{"formula": "hydroxylated monoclinic HfO2(-111), with 2.3 terminal OH, 2.3 bridging OH and 2.3 H2O per nm²", "case": "Mo atom (bonded to 2 O and 2 Cl, and to 2 O of the surface) of intact adsorbed MoO2Cl2, coverage 0.76 per nm²", "xc": "HSE06 ΔSCF on r²SCAN+rVV10 geometries", "remark": "its lab check passed, but had no case like this; its calibration, in a metal, may not carry over; a bond of the surface opens; less sure, as electrons probably drifted into a level that the hole pulls down; functionals disagree widely; less sure for a transition metal in a compound", "EB(Mo 3d5/2) (adsorbate-free surface E_vac = 0, calibrated to one experimental line) [eV]": 238.39}
{"formula": "bare Ta(110) surface", "case": "Mo atom (in F4Mo; bonded to 4 F, and to 2 Ta of the surface) of reacted MoF6 (split into F4Mo (on Ta) and 2 × F (on Ta)), coverage 0.81 per nm²", "xc": "PBEsol ΔSCF on r²SCAN+rVV10 geometries", "remark": "its lab check passed, but had no case like this; its calibration, in a metal, may not carry over; other products may be lower; less sure for a transition metal in a compound", "Mo 3d5/2 binding energy (referenced to the Fermi level, calibrated to one measured line) [eV]": 228.23}
{"formula": "bare Pd(111)", "case": "Mo atom (in Cl4Mo; bonded to 4 Cl, and to 4 Pd of the surface) of the adsorbed product of the step MoCl5 → MoCl4* + Cl*, coverage 0.95 per nm²", "xc": "PBEsol ΔSCF on r²SCAN+rVV10 geometries", "remark": "its lab check passed, but had no case like this; may be in another magnetic state; its calibration, in a metal, may not carry over; the product may have lower forms; less sure for a transition metal in a compound", "Mo 3d5/2 binding energy (referenced to the Fermi level, calibrated to one measured line) [eV]": 228.61}
{"formula": "bare θ-TaN(0001), ending in Ta", "case": "Mo atom (in ClMo; bonded to Cl, and to 3 Ta of the surface) of reacted MoO2Cl2 (split into ClMo (on Ta), 2 × O (on Ta) and Cl (on Ta)), coverage 1.12 per nm²", "xc": "PBEsol ΔSCF on r²SCAN+rVV10 geometries", "remark": "its lab check passed, but had no case like this; the surface is metastable, as it has a lower form; its calibration, in a metal, may not carry over; other products may be lower; less sure for a transition metal in a compound", "Mo 3d5/2 binding energy (referenced to the Fermi level, calibrated to one measured line) [eV]": 227.02}
{"formula": "bare Mo(110) surface", "case": "surface Mo atom (bonded to 10 Mo, and to 2 C of the adsorbate; level with the adsorbate-free surface's top heavy atom; one of 2 alike) beside intact adsorbed MgCp2, coverage 0.89 per nm²", "xc": "PBEsol ΔSCF on r²SCAN+rVV10 geometries", "remark": "its lab check passed, but had no case like this; partly dissociated, with a bond stretched by over 18%", "Mo 3d5/2 binding energy (referenced to the Fermi level, calibrated to one measured line) [eV]": 227.63, "ΔEB(Mo 3d5/2) relative to the substrate line [eV]": -0.27}
{"formula": "bare β-Ga2O3(010)", "case": "Mo atom (bonded to 6 C, and to Ga of the surface) of intact adsorbed Mo(CO)6, coverage 0.73 per nm²", "xc": "r²SCAN ΔSCF on r²SCAN+rVV10 geometries", "remark": "its lab check passed, but had no case like this; the surface is metastable, as it has a lower form; its calibration, in a metal, may not carry over; less sure for a transition metal in a compound", "EB(Mo 3d5/2) (adsorbate-free surface E_vac = 0, calibrated to one experimental line) [eV]": 234.93}
{"formula": "bare, unpassivated (001) surface of the C54 polymorph of TiSi2", "case": "Mo atom (bonded to 5 Cl, and to 2 Si and 2 Ti of the surface) of intact adsorbed MoCl5, coverage 0.64 per nm²", "xc": "r²SCAN ΔSCF on r²SCAN+rVV10 geometries", "remark": "its lab check passed, but had no case like this; the thin slab distorts; the surface is metastable, as it has a lower form; its calibration, in a metal, may not carry over; at best metastable, as a reacted form is lower; about the mean of a spin-split line; less sure for a transition metal in a compound", "Mo 3d5/2 binding energy (referenced to the Fermi level, calibrated to one measured line) [eV]": 228.20}